According to r2SCAN+rVV10, I₂Rb₅Te₂ [Cmce, No. 64] has a 5p orbital population per I atom (occupied states) of 5.7 and a band center ε_5p − E_VBM of occupied I states of -2.89 eV. At the r2SCAN level, F₆IrNaTl₂ [Fm3̄m, No. 225] shows a calculated direct band gap of 2.28 eV and a calculated electronic band gap E_g with SOC included of 1.77 eV. At the r2SCAN shifted to the HSE06 gap + spin-orbit coupling level, O₇RaU₂ [I4₁/amd, No. 141] shows an ordinary refractive index at 589 nm of 2.17 and a RI at 589 nm (along c) of 1.90. According to r2SCAN, MAX-phase InNZr₂ has a V_zz at the Zr nucleus of 3.05 ×10²¹ V/m², an asymmetry parameter η of the Zr EFG tensor of 0.00, a Zr quadrupolar coupling constant C_Q (absolute value) of 13.0 MHz, a highest NQR transition frequency for Zr of 3.90 MHz, a V_zz at the In nucleus of -24.3 ×10²¹ V/m² and an asymmetry parameter η of the In EFG tensor of 0.00.